{"compound": "VCoSi(11-20) surface", "space_group": "P63mc, no. 186", "system": "7.7 Å film", "method": "PBEsol", "DOS within ~0.2 eV of E_F [states/eV per atom]": 1.106}
{"compound": "TiVAl2", "space_group": "P4/mmm, no. 123", "system": "Hf_Ti, 1 in 9", "method": "r²SCAN+D3(BJ)-ATM", "substitution energy E_sub [eV]": 0.37}
{"compound": "RhCo3Sb12", "space_group": "R-3", "method": "HSE06", "computed largest eigenvalue gap in the neighborhood of the Fermi level [eV]": 0.571, "computed energy separation between the highest filled and lowest empty states [eV]": 0.571}
{"compound": "AuAg2In4", "space_group": "P-1", "method": "PBEsol", "DOS within ~0.4 eV of E_F [states/eV per atom]": 0.379}
{"compound": "TiPd(110) surface", "space_group": "P4/mmm, no. 123", "system": "3.9 Å film", "method": "HISS", "computed band gap [eV]": 0.00}
{"compound": "SiBi3S6", "space_group": "Cmc21", "system": "Sb substituting for Si, 1 in 4", "method": "rVV10", "remark": "doubtful: it includes the strain energy of another functional's geometry", "substitution energy E_sub [eV]": 0.88}
{"compound": "Mg7In", "space_group": "Fm-3m, no. 225", "system": "Ga_In, 1 in 8", "method": "r²SCAN+SOC", "remark": "doubtful: it includes the strain energy of another functional's geometry", "substitution energy E_sub [eV]": 0.20}
{"compound": "dicalcium germanate", "space_group": "Fddd, no. 70", "method": "HSE12", "computed largest eigenvalue gap in the neighborhood of the Fermi level [eV]": 5.937, "computed energy separation between the highest filled and lowest empty states [eV]": 5.937}